Computed values

* AcI2Br (Cmcm, orthorhombic): r2SCAN+rVV10 conduction-band effective mass 0.96 mₑ
* Ni2Rh2Ir (R-3m, rhombohedral): r2SCAN + SOC magnetocrystalline anisotropy constant 0.39 MJ/m³, magnetic anisotropy energy (MAE) 0.078 meV per magnetic atom
* YNpAs2 (P4/mmm, tetragonal), recoil-free γ-ray resonance absorption by neptunium-237: r²SCAN isomeric shift of Np referred to NpAl2 16 mm/s
* LaRhZnSi2 (I-4m2): r²SCAN absorption cross section per unit volume of a small sphere in water from 400 to 700 nm 16 μm²/μm³, absorption cross section per unit volume of a small sphere in water from 700 to 1350 nm 7.0 μm²/μm³
* AlCrO3 (R-3, rhombohedral): r2SCAN+U net magnetic moment μ 0.00 μB per atom
* CaMg2Ga2 (C2/m, monoclinic): r²SCAN zz component of the Ca electric-field-gradient tensor in its principal axis system 2.58 ×10²¹ V/m², asymmetry parameter of the electric field gradient at Ca 0.34, Ca quadrupolar coupling constant CQ (absolute value) 2.55 MHz, highest NQR transition frequency for Ca 0.540 MHz, zz component of the Mg electric-field-gradient tensor in its principal axis system -1.18 ×10²¹ V/m², asymmetry parameter of the electric field gradient at Mg 0.18
* MgNiFe4O8 (R3m): r2SCAN+U conduction-band effective mass 2.60 mₑ
* C16H16Cl2N2O3 (P-1): r2SCAN+rVV10 E_form -0.18 eV atom⁻¹
* Ta2V4W5 (P-1, triclinic): r²SCAN per-atom electron population of the occupied Ta(5d) states 4.1, band center ε_5d − EF of occupied Ta states -2.06 eV, per-atom electron population of the occupied V(3d) states 3.9, band center ε_3d − EF of occupied V states -1.43 eV, per-atom electron population of the occupied W(5d) states 5.0, band center ε_5d − EF of occupied W states -2.44 eV
* Y2FeSn2 (C2/m, monoclinic): r²SCAN per-atom electron population of the occupied Y(4d) states 2.1, band center ε_4d − EF of occupied Y states -1.98 eV, per-atom electron population of the occupied Fe(3d) states 6.7, band center ε_3d − EF of occupied Fe states -2.59 eV, per-atom electron population of the occupied Sn(5s) states 1.4, band center ε_5s − EF of occupied Sn states -7.87 eV
* CaScAl2 (P4/mmm): r²SCAN minimum Sc–Al interatomic distance 2.93 Å, minimum Ca–Al interatomic distance 3.21 Å
* RbCuScCl6 (C2, monoclinic): r2SCAN+rVV10 E_form -1.89 eV atom⁻¹